C9H16O5 (space group P21) by r²SCAN+rVV10 → electrons per atom (filled shells, C 2p) 2.7, band centre from the valence band top (filled shells, C 2p) -4.82 eV, electrons per atom (filled shells, H 1s) 0.7, band centre from the valence band top (filled shells, H 1s) -4.80 eV, electrons per atom (filled shells, O 2p) 4.6, band centre from the valence band top (filled shells, O 2p) -3.42 eV
C3H6N4O (space group P21/c) by r²SCAN+rVV10 → electrons per atom (filled shells, N 2p) 3.2, band centre from the valence band top (filled shells, N 2p) -4.14 eV
C2H6N10 (space group P-1) by r²SCAN+rVV10 → electrons per atom (filled shells, C 2p) 2.2, band centre from the valence band top (filled shells, C 2p) -6.28 eV, electrons per atom (filled shells, H 1s) 0.5, band centre from the valence band top (filled shells, H 1s) -7.69 eV, electrons per atom (filled shells, N 2p) 3.5, band centre from the valence band top (filled shells, N 2p) -4.89 eV
PtZnGe (space group F-43m) by DFT (r2SCAN) → electrons per atom (filled shells, Ge 4p) 3.0, band centre from the Fermi level (filled shells, Ge 4p) -3.80 eV
CsK3Tl2Cl6 (space group C2/m) by r²SCAN+rVV10 → electrons per atom (filled shells, Cs 5p) 6.0, band centre from the valence band top (filled shells, Cs 5p) -6.47 eV, electrons per atom (filled shells, K 3p) 6.0, band centre from the valence band top (filled shells, K 3p) -11.61 eV, electrons per atom (filled shells, Tl 6s) 1.9, band centre from the valence band top (filled shells, Tl 6s) -2.94 eV
SrCu3S3 (space group P63/m) by DFT (r2SCAN) → electrons per atom (filled shells, Cu 3d) 9.7, band centre from the Fermi level (filled shells, Cu 3d) -2.13 eV, electrons per atom (filled shells, S 3p) 5.1, band centre from the Fermi level (filled shells, S 3p) -3.51 eV
C14H40Si6 (space group P-1) by r²SCAN+rVV10 → electrons per atom (filled shells, Si 3p) 2.0, electrons per atom (filled shells, C 2p) 3.7, band centre from the valence band top (filled shells, C 2p) -3.29 eV, electrons per atom (filled shells, H 1s) 0.8, band centre from the valence band top (filled shells, H 1s) -4.53 eV
BaMg4Ag4 (space group I4/m) by DFT (r2SCAN) → electrons per atom (filled shells, Ba 5p) 6.0, band centre from the Fermi level (filled shells, Ba 5p) -14.62 eV, electrons per atom (filled shells, Ag 4d) 9.9, band centre from the Fermi level (filled shells, Ag 4d) -5.09 eV
Pt3Ga4 (space group C2/m) by DFT (r2SCAN) → electrons per atom (filled shells, Pt 5d) 9.0, band centre from the Fermi level (filled shells, Pt 5d) -3.67 eV, electrons per atom (filled shells, Ga 4s) 1.2, band centre from the Fermi level (filled shells, Ga 4s) -6.31 eV, electrons per atom (filled shells, Ga 4p) 1.9, band centre from the Fermi level (filled shells, Ga 4p) -3.74 eV
TlSrPSe4 (space group P21/m) by r²SCAN+rVV10 → electrons per atom (filled shells, Tl 6s) 1.9, band centre from the valence band top (filled shells, Tl 6s) -4.06 eV, electrons per atom (filled shells, Tl 6p) 1.0, electrons per atom (filled shells, P 3p) 3.0, electrons per atom (filled shells, Se 4p) 4.6, band centre from the valence band top (filled shells, Se 4p) -1.86 eV
Y5Si2Sb (space group I4/mcm) by DFT (r2SCAN) → electrons per atom (filled shells, Y 4d) 2.1, band centre from the Fermi level (filled shells, Y 4d) -1.85 eV, electrons per atom (filled shells, Si 3p) 3.1, band centre from the Fermi level (filled shells, Si 3p) -2.24 eV, electrons per atom (filled shells, Sb 5s) 1.5, band centre from the Fermi level (filled shells, Sb 5s) -9.92 eV
W5Mo3 (space group P4/mmm) by DFT (r2SCAN) → electrons per atom (filled shells, W 5d) 4.9, band centre from the Fermi level (filled shells, W 5d) -3.17 eV, electrons per atom (filled shells, Mo 4d) 5.2, band centre from the Fermi level (filled shells, Mo 4d) -3.11 eV
Ba2Ga2Al (space group C2/m) by DFT (r2SCAN) → electrons per atom (filled shells, Al 3p) 2.4, band centre from the Fermi level (filled shells, Al 3p) -2.44 eV
LiAcOTe (space group P4/nmm) by DFT (r2SCAN) → electrons per atom (filled shells, Te 5s) 1.7, band centre from the valence band top (filled shells, Te 5s) -9.85 eV, electrons per atom (filled shells, Te 5p) 4.9, band centre from the valence band top (filled shells, Te 5p) -1.37 eV
La2MnPt3Sb4 (space group P-4m2) by DFT (r2SCAN) → electrons per atom (filled shells, Pt 5d) 9.1, band centre from the Fermi level (filled shells, Pt 5d) -3.96 eV, electrons per atom (filled shells, Sb 5s) 1.6, band centre from the Fermi level (filled shells, Sb 5s) -10.29 eV, electrons per atom (filled shells, Sb 5p) 3.5, band centre from the Fermi level (filled shells, Sb 5p) -4.15 eV
Ca2BiSbO6 (space group R3) by DFT (r2SCAN) → electrons per atom (filled shells, Bi 6s) 1.8, band centre from the valence band top (filled shells, Bi 6s) -8.18 eV, electrons per atom (filled shells, Bi 6p) 1.3, band centre from the valence band top (filled shells, Bi 6p) -4.02 eV, electrons per atom (filled shells, Sb 5s) 0.7, band centre from the valence band top (filled shells, Sb 5s) -7.97 eV
Ru2GaAl (space group P4/mmm) by DFT (r2SCAN) → electrons per atom (filled shells, Al 3p) 2.0, band centre from the Fermi level (filled shells, Al 3p) -3.76 eV
Rb2LaThS4 (space group P2/m) by r²SCAN+rVV10 → electrons per atom (filled shells, Rb 4p) 6.0, band centre from the Fermi level (filled shells, Rb 4p) -12.74 eV, electrons per atom (filled shells, La 5d) 1.9, electrons per atom (filled shells, La 4f) 0.2, band centre from the Fermi level (filled shells, La 4f) -3.65 eV, electrons per atom (filled shells, Th 6d) 2.4
C22H27Cl2NPb (space group C2) by r²SCAN+rVV10 → electrons per atom (filled shells, N 2p) 2.3, band centre from the valence band top (filled shells, N 2p) -5.97 eV, electrons per atom (filled shells, H 1s) 0.7, band centre from the valence band top (filled shells, H 1s) -5.08 eV, electrons per atom (filled shells, Pb 6s) 1.3, band centre from the valence band top (filled shells, Pb 6s) -7.09 eV
Mn5Si3-type Zr5Si3 by DFT (r2SCAN) → electrons per atom (filled shells, Zr 4d) 3.1, band centre from the Fermi level (filled shells, Zr 4d) -1.92 eV, electrons per atom (filled shells, Si 3p) 3.0, band centre from the Fermi level (filled shells, Si 3p) -2.76 eV
Ti2Ni2Sb (space group P4/mbm) by DFT (r2SCAN) → electrons per atom (filled shells, Sb 5p) 3.7, band centre from the Fermi level (filled shells, Sb 5p) -4.57 eV
InAl2B28 (space group P1) by DFT (r2SCAN) → electrons per atom (filled shells, In 5s) 1.0, band centre from the Fermi level (filled shells, In 5s) -4.15 eV, electrons per atom (filled shells, In 5p) 1.0, band centre from the Fermi level (filled shells, In 5p) -7.40 eV, electrons per atom (filled shells, Al 3p) 1.3, band centre from the Fermi level (filled shells, Al 3p) -8.39 eV
EuPd2Sb2 (space group P4/nmm) by DFT (r2SCAN) → electrons per atom (filled shells, Eu 5d) 1.6, electrons per atom (filled shells, Eu 4f) 6.9, band centre from the Fermi level (filled shells, Eu 4f) -0.36 eV, electrons per atom (filled shells, Pd 4d) 9.3, band centre from the Fermi level (filled shells, Pd 4d) -3.36 eV, electrons per atom (filled shells, Sb 5s) 1.6
Sc3CuAg2 (space group P4/mmm) by DFT (r2SCAN) → electrons per atom (filled shells, Sc 3d) 1.9, band centre from the Fermi level (filled shells, Sc 3d) -1.77 eV, electrons per atom (filled shells, Cu 3d) 9.7, band centre from the Fermi level (filled shells, Cu 3d) -3.32 eV, electrons per atom (filled shells, Ag 4d) 9.7, band centre from the Fermi level (filled shells, Ag 4d) -5.39 eV